DFT results

Q: What does DFT (r2SCAN) give for an O atom (bonded to 1 In, 1 Ga and 2 Zn; 3.74 Å from the defect) at interstitial H (charge +1; as a hydroxyl; nearest metals Ga at 2.4 Å, In at 2.7 Å, Ga at 2.8 Å, Zn at 2.9 Å and Ga at 2.9 Å) in amorphous InGaZnO4 with a low mass density of 5.53 g cm⁻³ (remark: not checked against measurements; a learned potential made the glass; without the cell's charged background, about 0.2 eV higher per unit of positive charge; with the core hole its sign may differ)?
A: The O 1s XPS binding energy shift (initial-state approximation) referenced to the mean of all O sites in the defect-free film is 0.45 eV and the initial-state chemical shift of the O 1s XPS binding energy from the same atom's defect-free value is 0.18 eV.